Q: What does DFT-r2SCAN give for Cl interstitial at the Y3Si5(0001)/Si(111) interface (1.3×10¹⁴ per cm²) (remark: another sort of site lies lower; a lone dopant may differ; an idealized interface; this method failed its lab check)?
A: The impurity energy at the interface relative to the Si interior is -3.01 eV, the interfacial segregation energy relative to bulk Y3Si5 is -0.93 eV, the partition energy in Y3Si5 relative to Si is -2.07 eV and the Schottky barrier height change for electrons relative to the clean interface is 0.04 eV.